Computed values

crystal  space group  observed  theory  shear modulus μ [GPa]  Young's modulus [GPa]
RbB2AsO6  Pna2_1  -  r²SCAN  29  65
TmHF2  Pnma  -  r²SCAN  45.5  117
Ni2ZnAl  Fm-3m  -  r²SCAN  52  141
Sc2HfAu6  I4/mmm  -  GGA-PBEsol  55  148
CsCl-type CaHg  Pm-3m  -  r2SCAN+rVV10  24  62
NaSnSi2As3  P63  -  r²SCAN  26  66
Ag2MnO3  C2/m  -  r²SCAN  31  86
Mo3GeSi5  Fmm2  -  GGA-PBEsol  183  426
Ti7Pd9Sb9  P-4n2  -  r²SCAN  39  105
CePd6O8  Immm  -  r²SCAN  45  124
Li2CoGa  I-4m2  -  r²SCAN  38  95
Li17Mg5Pd7Ge7Te4  R3m  -  r2SCAN+rVV10  27  70
HfOCl2  Immm  -  r2SCAN+rVV10  32  77
Cu7Cd6  I-43m  -  r²SCAN  26.2  71.7
Fe4CoAlSi4  R3m  -  r²SCAN  135  342
Li16BeCl18  C222  -  r²SCAN  9  25
9R-Si  -  Si (Fd-3m): shear modulus = 64 GPa (300 K); Si (phase not stated): Young's modulus = 165 GPa (melt-infiltrated phase in SiC/SiC composite matrix, nanoindentation)  r²SCAN  68  165
ZnNiP2O7  P21/c  -  r2SCAN+U  62  160
Bi(IO3)(SeO3)  P2_1/c  -  r2SCAN+rVV10  28  70
Ba3YRuO6  R-3c  -  r²SCAN  49  128
YCu6Si2  P4/mmm  -  r²SCAN  61  160
Cu3Ge2  Pnma  -  r²SCAN  38  103
Cu2GaRhO4  P-3m1  -  r2SCAN+U  52  143
Pb2Pt3O8  R-3m  -  r²SCAN  31  83